* InZrS2 (R3m): r2SCAN meta-GGA PDOS(E_F) of indium 5s orbitals per eV per atom of In 0.084, PDOS(E_F) of indium 5p orbitals per eV per atom of In 0.68, PDOS(E_F) of zirconium 4d orbitals per eV per atom of Zr 0.87, PDOS(E_F) of sulfur 3p orbitals per eV per atom of S 0.11
* Zr₃Ge (I4̄, #82): r2SCAN meta-GGA PDOS(E_F) of zirconium 4d orbitals per eV per atom of Zr 1.17, PDOS(E_F) of germanium 4s orbitals per eV per atom of Ge 0.032, PDOS(E_F) of germanium 4p orbitals per eV per atom of Ge 0.22
* PtNiZr₄ (I422, #97): r2SCAN meta-GGA PDOS(E_F) of zirconium 4d orbitals per eV per atom of Zr 1.09, PDOS(E_F) of nickel 3d orbitals per eV per atom of Ni 0.40, PDOS(E_F) of platinum 5d orbitals per eV per atom of Pt 0.18
* Zn₂Ni₃Ti (P3̄m1, #164): r2SCAN meta-GGA PDOS(E_F) of titanium 3d orbitals per eV per atom of Ti 0.88, PDOS(E_F) of nickel 3d orbitals per eV per atom of Ni 0.51, PDOS(E_F) of zinc 3d orbitals per eV per atom of Zn 0.011
* Bi₂CuPd₉ (P4/mmm, #123): r2SCAN meta-GGA PDOS(E_F) of palladium 4d orbitals per eV per atom of Pd 0.71, PDOS(E_F) of copper 3d orbitals per eV per atom of Cu 0.25, PDOS(E_F) of bismuth 6s orbitals per eV per atom of Bi 0.052, PDOS(E_F) of bismuth 6p orbitals per eV per atom of Bi 0.25
* Bi₂PtZr₆ (P6̄2m, #189): r2SCAN meta-GGA PDOS(E_F) of zirconium 4d orbitals per eV per atom of Zr 0.82, PDOS(E_F) of platinum 5d orbitals per eV per atom of Pt 0.18, PDOS(E_F) of bismuth 6s orbitals per eV per atom of Bi 0.006, PDOS(E_F) of bismuth 6p orbitals per eV per atom of Bi 0.056
* CuTiSiP (P4/nmm, #129): r2SCAN meta-GGA PDOS(E_F) of titanium 3d orbitals per eV per atom of Ti 0.50, PDOS(E_F) of copper 3d orbitals per eV per atom of Cu 0.050, PDOS(E_F) of silicon 3p orbitals per eV per atom of Si 0.11, PDOS(E_F) of phosphorus 3p orbitals per eV per atom of P 0.12
* SnRhMg₃ (Cmcm, #63): r2SCAN meta-GGA PDOS(E_F) of rhodium 4d orbitals per eV per atom of Rh 0.54, PDOS(E_F) of tin 5s orbitals per eV per atom of Sn 0.050, PDOS(E_F) of tin 5p orbitals per eV per atom of Sn 0.71
* SnZn₂Ba₂ (Cmmm, #65): r2SCAN meta-GGA PDOS(E_F) of barium 5d orbitals per eV per atom of Ba 0.56, PDOS(E_F) of zinc 3d orbitals per eV per atom of Zn 0.004, PDOS(E_F) of tin 5s orbitals per eV per atom of Sn 0.027, PDOS(E_F) of tin 5p orbitals per eV per atom of Sn 0.58
* InSc₃C₂ (P6₃/mmc, #194): r2SCAN meta-GGA PDOS(E_F) of scandium 3d orbitals per eV per atom of Sc 0.17, PDOS(E_F) of indium 5s orbitals per eV per atom of In 0.082, PDOS(E_F) of indium 5p orbitals per eV per atom of In 0.57, PDOS(E_F) of carbon 2p orbitals per eV per atom of C 0.21
* Zn₃Rh₄Zr (R3̄m, #166): r2SCAN meta-GGA PDOS(E_F) of zirconium 4d orbitals per eV per atom of Zr 0.27, PDOS(E_F) of rhodium 4d orbitals per eV per atom of Rh 0.54, PDOS(E_F) of zinc 3d orbitals per eV per atom of Zn 0.014
* Pt₆Ni₃La₂Ca (R3̄m, #166): r2SCAN meta-GGA PDOS(E_F) of calcium 3d orbitals per eV per atom of Ca 0.15, PDOS(E_F) of lanthanum 5d orbitals per eV per atom of La 0.36, PDOS(E_F) of lanthanum 4f orbitals per eV per atom of La 0.046, PDOS(E_F) of nickel 3d orbitals per eV per atom of Ni 0.63, PDOS(E_F) of platinum 5d orbitals per eV per atom of Pt 0.30